{"formula": "SnGa2Ni2", "sg": "No. 164", "xc": "GGA-PBEsol", "volume [Å^3/atom]": 15.1}
{"formula": "Mo3SnS5Te3", "sg": "No. 156", "xc": "HSE06+D3(BJ)", "arithmetic mean of the Voigt and Reuss shear moduli [GPa]": 37.22, "polycrystalline Young's modulus (Hill) [GPa]": 90.58, "second-order elastic constant C11 [GPa]": 176.2, "second-order elastic constant C12 [GPa]": 49.07, "second-order elastic constant C13 [GPa]": 11.30, "second-order elastic constant C33 [GPa]": 61.21}